{"compound": "the gas-phase dissociative electron attachment e⁻ + Sn(allyl)Me3 → SnMe3 + allyl⁻", "method": "r²SCAN-D4//ωB97X-D3(BJ)", "remark": "not checked against measurements", "reaction threshold energy from thermochemistry at 0 K [eV]": 1.68}
{"compound": "IrO₂⁺ + Br + 2e⁻ channel in electron ionization of gaseous IrO₂Br", "method": "PBE0-D3(BJ)//ωB97X-D3(BJ)", "remark": "not checked against measurements", "reaction threshold energy from thermochemistry at 0 K [eV]": 13.62}
{"compound": "AlH₃-loss channel giving AlH₃⁻ in gas-phase DEA to (AlH₃)2", "method": "CCSD(T)//ωB97X-D3(BJ)", "remark": "not checked against measurements", "reaction threshold energy from thermochemistry at 0 K [eV]": 1.08}
{"compound": "dissociative electron ionisation of an isolated CHF₂CHF molecule giving neutral CHF₂CH, F⁺ and 2 outgoing electrons", "system": "parent molecule: 1,2,2-trifluoroethyl radical", "method": "r²SCAN-D4//ωB97X-D3(BJ)", "remark": "not checked against measurements", "reaction threshold energy from thermochemistry at 0 K [eV]": 22.64}
{"compound": "polar dissociation of an isolated SiBrI₃ molecule to SiBrI₂⁺ and I⁻ by electron impact", "method": "r²SCAN-D4//ωB97X-D3(BJ)", "remark": "not checked against measurements", "reaction threshold energy from thermochemistry at 0 K [eV]": 7.13}
{"compound": "polar dissociation of an isolated ZnH(SH) molecule to Zn(SH)⁺ and H⁻ by electron impact", "method": "B2GP-PLYP-D3(BJ)//ωB97X-D3(BJ)", "remark": "not checked against measurements", "reaction threshold energy from thermochemistry at 0 K [eV]": 10.85}
{"compound": "gas-phase dissociative ionization e⁻ + AsMe2(iPr) → AsMe2 + iPr⁺ + 2 e⁻", "method": "B2GP-PLYP-D3(BJ)//ωB97X-D3(BJ)", "remark": "not checked against measurements", "reaction threshold energy from thermochemistry at 0 K [eV]": 9.83}
{"compound": "the gas-phase ion-pair formation e⁻ + GaHF2 → GaF2⁺ + H⁻ + e⁻", "method": "B2GP-PLYP-D3(BJ)//ωB97X-D3(BJ)", "remark": "not checked against measurements", "reaction threshold energy from thermochemistry at 0 K [eV]": 12.06}